Computed values

crystal, case, theory, remark, result
amorphous SiO2 with 4.1 OH per nm², "reaction O-H* + Ir(acac)3 → O-Ir(acac)2* + Hacac (Ir(acac)3 = tris(acetylacetonato)iridium) at a full inhibitor layer of (dimethylamino)trimethylsilane (bound by SiMe3(NMe2) + H* → SiC3H9* + C2H7N; 2.8 per nm²), 1.45 nm² cell, gas at 10 Pa", transition-state theory on HSE06-D3(BJ)//r²SCAN+rVV10, "not checked against measurements; crowded by its periodic images; from a constrained structure, not a true saddle; one patch of a glass that a learned potential made; the final products' energy is unknown; the slab has a lower form; with estimated vibrations", "log10(r_net / s⁻¹) per site at 150 °C, competing reactions neglected -53.3; log10(r_net / s⁻¹) per site at 250 °C, competing reactions neglected -44.0; log10(r_net / s⁻¹) per site at 350 °C, competing reactions neglected -37.7"
a-Ta2O5 (4.7 OH/nm²), "reaction [C2H3O2]* + MoO2Cl2 → Cl* + [C2H3O2]MoO2Cl* at a full inhibitor layer of acetic acid (bound by AcOH + OH* → C2H3O2* + H2O; 3.9 per nm²), less one molecule per cell,, 1.27 nm² of surface per supercell", r²SCAN+rVV10, one patch of a glass that a learned potential made; the slab has a lower form, r‡(Mo–O) for the reacting atoms 2.30 Å; r‡(Cl–Ta) for the reacting atoms 2.58 Å; r‡(Mo–Cl) for the reacting atoms 2.66 Å; r‡(O–Ta) for the reacting atoms 2.71 Å